Within r2SCAN+rVV10, Ba2La3Ru3 [P63/mcm] is found to have a net magnetic moment μ of 0.0 Bohr magnetons per atom.

Within B3LYP, Ca15O48RuSn16 [R3] (remark: the magnetic order is undecided) is found to have a net magnetic moment μ of 0.0 Bohr magnetons per atom.

RbNaTiGeO5 [Aem2] was studied in r²SCAN, where its net magnetic moment μ equals 0.0 Bohr magnetons per atom.

Within r²SCAN, C6HfN6Ru [Fm-3m] is found to have a net magnetic moment μ of 0.0 Bohr magnetons per atom.

Within r²SCAN, MgNb4O8 [F-43m] is found to have a net magnetic moment μ of 0.0 Bohr magnetons per atom.

Within r²SCAN, AlLiS4Zn2 [Pc] is found to have a net magnetic moment μ of 0.0 Bohr magnetons per atom.

IrRu3Te8 [Pnma] was studied in r²SCAN, where its net magnetic moment μ equals 0.0 Bohr magnetons per atom.

Within r²SCAN, Au3NiPb4Sc4 [P-43m] is found to have a net magnetic moment μ of 0.0 Bohr magnetons per atom.